DFT results

PBEsol gives the neutral Ge self-interstitial in Ge1 Ni2 Pd2 Si3 (space group #6) (32-atom supercell, elemental reference states) (remark: doubtful: it includes the strain energy of another functional's geometry) a defect formation energy of 2.34 eV. PBE+D3(BJ) gives a neutral O vacancy in a sheet of tin monoxide (O-rich limit, 36-atom supercell) (remark: doubtful: it includes the strain energy of another functional's geometry) a defect formation energy of 3.66 eV.